Simulation summary

r2SCAN predicts that an O atom (bonded to 2 In and 2 Zn; 3.16 Å from the defect) at interstitial H (charge +1; as a hydroxyl; nearest metals Zn at 2.4 Å, In at 2.7 Å, In at 2.9 Å, In at 2.9 Å and In at 2.9 Å) in amorphous In-Ga-Zn oxide (In:Ga:Zn = 5:1:3) (remark: such values missed their lab check; a learned potential made the glass; includes a lasting rearrangement of the glass) has a nuclear quadrupole coupling constant C_Q of ¹⁷O of 2.08 MHz and a η (EFG) of 0.58.
r2SCAN+rVV10 gives a 4-atom Mg cluster on graphene (lowest flat-lying form) a shortest Mg-Mg distance in the cluster of 3.09 Å, a d_min(C_surf) of 2.89 Å, a total Bader charge of the cluster of 1.14 e, a net spin magnetization of the cluster by Hirshfeld partitioning of 0.8 μB and an E_adh (vs. isolated cluster at its as-adsorbed geometry, positive if bound) of 1.00 eV.
transition-state theory on r2SCAN+rVV10 gives the reaction [O]* + Mo(CO)6 → [O]Mo(CO)5* + CO at a full inhibitor layer of pivalic acid (bound by tBuCOOH → C5H9O* + O* + ½ H2; 2.6 per nm²) on bare Mo(110) (1.54 nm² cell, gas at 10 Pa) (remark: not checked against measurements; with estimated vibrations) an Arrhenius-form activation energy for release of the gaseous product from the surface at 250 °C of 1.62 eV, a log10 of the prefactor of desorption of the gaseous product in s⁻¹ at 250 °C of 19.0 and a 250 °C desorption rate constant of the gaseous product, as log10(k/s⁻¹) of 3.4.
ωB97M-V/SMD//B3LYP-D4 gives the first intermediate in the aqueous oxidation of the Ge-Ge bond of GeF3-GeH3 (a cluster model of germanium) by H2O2 (3 further explicit waters, etchant at 1 mol/L, multistep oxidation; at this point: with the bond broken and nothing in its place) an intrinsic atomic orbital (IAO) charge on the Ge center of 1.02 e and an IAO atomic charge on the departing Ge atom of 0.83 e.
HSE06 on r2SCAN+rVV10 geometries gives a (110) superlattice of perovskite SrTiO3 and CaTiO3 (1 and 1 cation planes in turn, stress-free) (remark: not checked against measurements) an excess energy over a mechanical mixture of 0.5 perovskite SrTiO3 and 0.5 perovskite CaTiO3 of 39.3 meV per formula unit.
r2SCAN gives an O atom (bonded to 2 In and 1 Zn; 2.91 Å from the defect) at an O vacancy (charge 0; the missing O was bonded to 2 In and 2 Zn; nearest metals In at 1.3 Å, In at 1.8 Å, Zn at 2.3 Å, Zn at 2.7 Å and Ga at 3.5 Å) in a-In–Ga–Zn–O with cation ratio In:Ga:Zn = 2:1:1 (remark: such values missed their lab check; a learned potential made the glass; includes a lasting rearrangement of the glass) a nuclear quadrupole coupling constant C_Q of ¹⁷O of 3.65 MHz and a η (EFG) of 0.58.
r2SCAN+rVV10 predicts that the reaction C6H13S* + H2O → HexSH + OH* at a full inhibitor layer of hexanethiol (bound by HexSH + OH* → C6H13S* + H2O; 4.2 per nm²) on amorphous HfO2 with 6.7 OH per nm² (1.19 nm² cell) (remark: one patch of a glass that a learned potential made) has a H–S separation at the saddle point for the bond that forms of 1.40 Å, an O–Hf separation at the saddle point for the bond that forms of 2.15 Å, a dTS(O–H) of the bond cleaved in the reaction of 1.61 Å, a shorter of the two scissile sulfur–hafnium bond distances at the transition state of 2.75 Å, a longer of the two scissile S–Hf bond lengths in the TS geometry of 2.89 Å and a lower bound on the imaginary frequency along the reaction coordinate at the transition state of 290 1/cm.
PBEsol on HSE06 geometries gives the W_i defect in sapphire (Al2O3) (charge +1, spin 1/2, about Ci symmetry, nucleus: Al with 6 O at 1.83 to 1.98 Å, 3.69 Å from the atom with the most spin, mean of 2 alike) (remark: the isotropic part lacks core polarization) an isotropic component of the aluminum-27 hyperfine interaction of 4.85 MHz and a ²⁷Al dipolar hyperfine coupling b (A∥ = a_iso + 2b) of 0.58 MHz.
rev-vdW-DF2 gives an ordered monolayer of the amine C4H11N (R-NH2 → RNH2*, R = butyl) on bare Cu(100) surface (molecular coverage 5.26 nm⁻², 2 per periodic cell) (remark: this kind of calculation missed its lab check; such changes were mostly too negative) a ΔΦ of -2.92 eV.
r2SCAN ΔSCF on r2SCAN+rVV10 geometries gives an N atom (in a molecule with no bond to the surface; bonded to H and 2 C; donating an H bond to O) of intact adsorbed pyrrole on α-cristobalite SiO2(101) with 4.9 single silanols per nm² (coverage 0.61 per nm²) (remark: not checked against measurements) a core-level N 1s binding-energy shift (relative to N bonded to H and 2 C in gaseous pyrrole) of -0.47 eV, an initial-state part of the N 1s shift (relative to N bonded to H and 2 C in gaseous pyrrole) of 0.36 eV and a final-state (screening) part of the N 1s shift (relative to N bonded to H and 2 C in gaseous pyrrole) of -0.83 eV.
HSE06 on r2SCAN geometries gives an O atom (bonded to 4 In; 3.14 Å from the defect) at interstitial H (charge +1; as a hydroxyl; nearest metals Zn at 2.4 Å, Ga at 2.5 Å, Ga at 2.5 Å, In at 2.6 Å and In at 3.0 Å) in amorphous InGaZnO4 of low density (5.53 g/cm³) (remark: such values missed their lab check; a learned potential made the glass) a nuclear quadrupole coupling constant C_Q of ¹⁷O of 2.61 MHz.
rev-vdW-DF2 predicts that *SiH2Cl2 → *SiH2Cl + *Cl over Ir(111) (remark: this method missed its lab check; it probably has a faster way to split; only an estimate, as no saddle converged; a reactant or product has no intact minimum) has an ETS relative to the gas-phase reactant of -0.33 eV.
r2SCAN-D4//PBE0-D3(BJ) gives the gas-phase reaction AlH2(iPr-amd) → AlH(iPr-amd) + H (iPr-amd: N,N'-diisopropylacetamidinate) (remark: not checked against measurements) a ΔH_298K of reaction of 348.5 kJ mol⁻¹.
r2SCAN gives the O_N-O_N complex in β-Si3N4 (charge 0, C1 symmetry, atom: the defect's O with the longer distance to its nearest Si, with 2 Si as neighbours) (remark: the structure may be metastable in r2SCAN) a ∠(Si–O–Si) of 137 deg.
r2SCAN predicts that vacancy-assisted aluminum migration in hexagonal TiB2 in P6/mmm (Ti-site substitutional–vacancy pair, vacancy also on the Ti site) (remark: this method missed its lab check; may not be converged with the cell's size) has a Q at fixed vacancy concentration of 5.57 eV.
a collision-limit estimate on PBE0-D3(BJ) gives the gas-phase reaction Cu(C5Me5) → Cu + C5Me5 (remark: not checked against measurements) an upper bound on log10(k∞/s⁻¹) at 200 °C of 0.0, an upper bound on log10(k∞/s⁻¹) at 300 °C of 3.1 and an upper bound on log10(k∞/s⁻¹) at 400 °C of 5.2.